potassium thallium bromide KTlBr2 [R-3m], on the lattice of KTlI2; LDA; calculated energy gap 3.00 eV
HfNiGa intermetallic [P-62m]; MVS; calculated energy gap 0.00 eV
CH7P7O4 [Pc], +2% biaxial strain in the (100) plane, other dimensions held; vdW-DF3-opt1; calculated energy gap 1.14 eV
PbZnTe2 [P3m1]; HSE06; calculated energy gap 1.11 eV